the reaction CoCl2* → CoCl* + Cl* on Co/Si-terminated CoSi(100) precovered with 15.4 H per nm², 1.17 nm² cell by harmonic transition-state theory on rev-vdW-DF2 (remark: this method missed its lab check on clean surfaces' barriers; the program warned about an electronic state; the barrier may be too high, as the path starts above the reactants' lowest state) → log10 of the backward rate constant in s⁻¹ (300 °C, per site at unit coverages) 6.6
O2_ad → 2 O_ad on Ru(10-15) with a preadsorbed O layer of 8.9 atoms nm⁻², 1.35 nm² cell by harmonic transition-state theory on RPBE//rev-vdW-DF2 (remark: the layer rearranges into a higher form than its reference, and a lower one may exist; the search may have missed a lower arrangement of the layer) → log10 of the backward rate constant in s⁻¹ (300 °C, per site at unit coverages) -8.5
surface reaction CH3CH(CH3)O_ads → CH3CHCH3_ads + O_ads on Ti5Si3(0001), Si/Ti termination by harmonic transition-state theory on rev-vdW-DF2 (remark: this method missed its lab check on barriers; the program warned about an electronic state; an adsorbed atom has sunk below the surface) → log10 of the backward rate constant in s⁻¹ (300 °C, per site at unit coverages) -11.9
surface reaction Rh(cyclo[C(CH2)CHCHCHCH])(chd)(ads) → Rh(chd)(ads) + cyclo[C(CH2)CHCHCHCH](ads) on Rh(100), chd: 1,3-cyclohexadiene by harmonic transition-state theory on r2SCAN+rVV10//rev-vdW-DF2 (remark: the same calculation in rev-vdW-DF2 missed its lab check on barriers) → log10 of the backward rate constant in s⁻¹ (300 °C, per site at unit coverages) 10.2
the reaction CHCCCHCHO* + O* → CHCCCHCO* + OH* on Ir(100) by harmonic transition-state theory on optB88-vdW//rev-vdW-DF2 (remark: the same calculation in rev-vdW-DF2 missed its lab check on barriers; a lower minimum than the products' lies just after the saddle) → log10 of the backward rate constant in s⁻¹ (300 °C, per site at unit coverages) 0.1
SiCl3N(C(CH3)(NCH(CH3)2))(CH(CH3)2)* → iPr-amd* + SiCl3* on Ni/Si-terminated NiSi(010) (axes b < a < c), iPr-amd: N,N'-diisopropylacetamidinate by harmonic transition-state theory on rev-vdW-DF2 (remark: this method missed its lab check on barriers; the path may rise further; only an estimate, as no saddle converged) → log10 of the backward rate constant in s⁻¹ (300 °C, per site at unit coverages) -10.1, log10 of the reaction probability per collision from the gas (300 °C) -5.1
reaction AlH2(EtCp)* → AlH2* + (EtCp)* on Al/Ru-terminated RuAl(110) by harmonic transition-state theory on RPBE//rev-vdW-DF2 (remark: close to its periodic image, so may depend on the cell's size; the barrier may be too low, as DFT didn't follow the whole path) → log10 of the backward rate constant in s⁻¹ (300 °C, per site at unit coverages) 3.2, log10 of the reaction probability per collision from the gas (300 °C) 0.0
the reaction WO2* → WO* + O* on Si-terminated tetragonal WSi2(112) precovered with 12.1 O per nm², 1.24 nm² cell by harmonic transition-state theory on optB88-vdW//rev-vdW-DF2 (remark: the same calculation in rev-vdW-DF2 missed its lab check on clean surfaces' barriers; the surface itself rearranges; the layer rearranges into a higher form than its reference, and a lower one may exist; may include a further rebuilding of the surface; no saddle, and the path may rise further) → log10 of the backward rate constant in s⁻¹ (300 °C, per site at unit coverages) 4.6